Simulation summary

With GFN1-xTB (tight binding), we obtain for Ga2PAs (Pmc2_1) (uniaxial [010] strain of +2.4%) a total energy per atom referenced to zero strain of 3.723 meV/atom and a uniaxial tensile stress (negative in compression) of 2.162 GPa.
Calculations on scandium aluminate (C2/m) ((001) in-plane biaxial strain of +1.6%) with PBEsol yield a total energy per atom referenced to zero strain of 5.647 meV/atom and a mean biaxial stress (tension positive) of 5.238 GPa.
Calculations on α-cadmium orthotellurate ((001) in-plane biaxial strain of +2%) with PBEsol (remark: doubtful) yield a total energy per atom referenced to zero strain of 5.746 meV/atom.
Calculations on ZnSnO3 (C2/m) (+1.5% uniaxial strain along [001]) with PBE yield a total energy per atom referenced to zero strain of 0.842 meV/atom and a uniaxial tensile stress (negative in compression) of 1.607 GPa.
Calculations on wurtzite indium nitride (P6_3mc) ((11-20) in-plane biaxial strain of -1%) with PBEsol yield a total energy per atom referenced to zero strain of 2.179 meV/atom and a mean biaxial stress (tension positive) of -2.127 GPa.
Calculations on WMo2Si6 (C222) (-0.8% uniaxial strain along [010]) with PBEsol yield a total energy per atom referenced to zero strain of 1.148 meV/atom and a uniaxial tensile stress (negative in compression) of -3.356 GPa.
Calculations on CdHgZr2S6 (R32) (+1.6% biaxial strain in the (0001) plane) with PET-OMAD-S (machine-learned potential) yield a total energy per atom referenced to zero strain of 4.523 meV/atom and a mean biaxial stress (tension positive) of 2.123 GPa.
With SevenNet-l3i5 (machine-learned potential), we obtain for PdNi7Ge7Si (Pm) (+1.6% equibiaxial strain in (001), other strain components zero) a total energy per atom referenced to zero strain of 6.729 meV/atom and a mean biaxial stress (tension positive) of 4.674 GPa.
With SevenNet-l3i5 (machine-learned potential), we obtain for ZnGeCSe (I2_12_12_1) ((100) in-plane biaxial strain of +1.5%) a total energy per atom referenced to zero strain of 2.579 meV/atom and a mean biaxial stress (tension positive) of 1.563 GPa.
With PBEsol, we obtain for Sc2InAlN4 (R-3m) (+2% uniaxial strain along [0001]) a total energy per atom referenced to zero strain of 5.034 meV/atom and a uniaxial tensile stress (negative in compression) of 7.681 GPa.
With PBE+D3(BJ), we obtain for alpha-SnO (P4/nmm) (+2.4% uniaxial strain along [001], other dimensions held) a total energy per atom referenced to zero strain of 0.745 meV/atom and a uniaxial tensile stress (negative in compression) of 0.872 GPa.
With PET-MAD-S 1.6 (machine-learned potential), we obtain for SnSiO4 (Pmn2_1) ((100) in-plane biaxial strain of +0.75%) a total energy per atom referenced to zero strain of 1.528 meV/atom and a mean biaxial stress (tension positive) of 3.199 GPa.
With PET-MAD-S 1.6 (machine-learned potential), we obtain for AlB3N4 (Pm) (shear strain of +5.4% between the [100] and [010] directions) a total energy per atom referenced to zero strain of 15.82 meV/atom and a tangential stress of 12.13 GPa.
Calculations on Ti7Cu3Al4 (P4mm) ((001) in-plane biaxial strain of -1%) with MACE-MPA-0 (machine-learned potential) yield a total energy per atom referenced to zero strain of 1.172 meV/atom and a mean biaxial stress (tension positive) of -1.234 GPa.
With MACE-MPA-0 (machine-learned potential), we obtain for LaPt4In (F-43m) ((001) in-plane biaxial strain of -0.5%) a total energy per atom referenced to zero strain of 0.505 meV/atom and a mean biaxial stress (tension positive) of -0.843 GPa.
Calculations on L10 NiFe (P4/mmm) (+2% biaxial strain in the (110) plane) with PET-OMat-S (machine-learned potential) yield a total energy per atom referenced to zero strain of 5.055 meV/atom and a mean biaxial stress (tension positive) of 3.453 GPa.
Calculations on Ge7Si3 (R3m) ((0001) in-plane biaxial strain of +3%) with PET-MAD-S 1.6 (machine-learned potential) yield a total energy per atom referenced to zero strain of 18.39 meV/atom and a mean biaxial stress (tension positive) of 4.283 GPa.
With PBE+D3(BJ), we obtain for Mo3ReS8 (Pmm2) (uniaxial [100] strain of +3%) a total energy per atom referenced to zero strain of 7.281 meV/atom and a uniaxial tensile stress (negative in compression) of 4.231 GPa.
Calculations on NaNCO (R3m) (uniaxial [0001] strain of +2.4%) with r2SCAN yield a total energy per atom referenced to zero strain of 2.114 meV/atom and a uniaxial tensile stress (negative in compression) of 2.051 GPa.
With GFN1-xTB (tight binding), we obtain for zinc-blende indium phosphide (-4.5% equibiaxial strain in (001), other strain components zero) a total energy per atom referenced to zero strain of 56.10 meV/atom and a mean biaxial stress (tension positive) of -8.356 GPa.
Calculations on a sheet of Bi2Sb4Te9 (-1% biaxial strain in its plane) with PET-MAD-S 1.6+D3(BJ) (machine-learned potential) yield a total energy per atom referenced to zero strain of 1.290 meV/atom and a mean in-plane 2D stress (positive = tensile) of -0.672 N/m.
Calculations on high cristobalite (silica) (+1% equibiaxial strain in (111), other strain components zero) with non-SCC DFTB (tight binding) yield a total energy per atom referenced to zero strain of 3.782 meV/atom and a mean biaxial stress (tension positive) of 3.666 GPa.
Calculations on Sn3SeTe2 (P-3m1) (-1.5% biaxial strain in the (0001) plane) with WC yield a total energy per atom referenced to zero strain of 3.181 meV/atom and a mean biaxial stress (tension positive) of -1.156 GPa.
With PBEsol, we obtain for CdZnSSe (P3m1) ((0001) in-plane biaxial strain of -0.5%) a total energy per atom referenced to zero strain of 0.369 meV/atom and a mean biaxial stress (tension positive) of -0.498 GPa.
Calculations on InGa5N4As2 (Cm) (uniaxial [010] strain of -1.5%) with MACE-MPA-0 (machine-learned potential) yield a total energy per atom referenced to zero strain of 0.961 meV/atom and a uniaxial tensile stress (negative in compression) of -1.270 GPa.
With PET-OMat-S (machine-learned potential), we obtain for Zn3SO2 (Cmc2_1) ((001) in-plane biaxial strain of +1%) a total energy per atom referenced to zero strain of 1.694 meV/atom and a mean biaxial stress (tension positive) of 1.798 GPa.
Calculations on Ge3Si (P3m1) (+1.5% biaxial strain in the (0001) plane, other dimensions held) with GFN1-xTB (tight binding) yield a total energy per atom referenced to zero strain of 5.552 meV/atom and a mean biaxial stress (tension positive) of 2.339 GPa.
Calculations on Al4PAs2Sb (Pm) (uniaxial [001] strain of +0.8%) with LDA yield a total energy per atom referenced to zero strain of 0.496 meV/atom and a uniaxial tensile stress (negative in compression) of 0.859 GPa.
With PET-OMAD-S (machine-learned potential), we obtain for Ag3AsSe3 (R3c) ((0001) in-plane biaxial strain of +0.5%) a total energy per atom referenced to zero strain of 0.168 meV/atom and a mean biaxial stress (tension positive) of 0.254 GPa.
Calculations on Nb5MoN6 (Amm2) (-2% uniaxial strain along [010]) with PET-OMAD-S (machine-learned potential) yield a total energy per atom referenced to zero strain of 5.351 meV/atom and a uniaxial tensile stress (negative in compression) of -8.578 GPa.
With MACE-MPA-0 (machine-learned potential), we obtain for 4H-silicon carbide (P6_3mc) ((0001) in-plane biaxial strain of +1.5%) a total energy per atom referenced to zero strain of 8.405 meV/atom and a mean biaxial stress (tension positive) of 8.302 GPa.
Calculations on Pb3SnTe4 (P4/mmm) ((001) in-plane biaxial strain of +1.2%) with GFN1-xTB (tight binding) yield a total energy per atom referenced to zero strain of 8.144 meV/atom and a mean biaxial stress (tension positive) of 3.662 GPa.